MgZnTiSnO6 (R3) / SG4 / orientationally averaged effective hole mass (harmonic average): 1.487 m_e
ordered AlSi0.25Ge0.75P (Cm, No. 8), under biaxial strain of -2% in the (001) plane / hybrid DFT (HSE06) / computed minimum vertical band gap: 1.518 eV